Calculated properties

At the rev-vdW-DF2 level, the reaction cyclo[CH2CH2CH2CH2CH2CH2CH2CH2]* → cyclo[CH2CH2CH2CH2CH2CH2CH2CH]* + H* on Si-terminated IrSi(011) (axes b < a < c) (remark: not checked against measurements) shows a reaction energy with each species adsorbed separately of -0.39 eV.